Simulation summary

Crystal	Case	Method	Remark	Desorption energy of the gaseous product [eV]
amorphous SiO2 with 4.1 OH per nm²	reaction O-H* + AlMe2(OiPr) → O-AlMe(OiPr)* + CH4 (first ligand exchange), 1.45 nm² cell	RPBE//r2SCAN+rVV10	not checked against measurements; includes a rearrangement after desorption; one patch of a glass that a learned potential made; the reference surface relaxed to a lower form	-0.73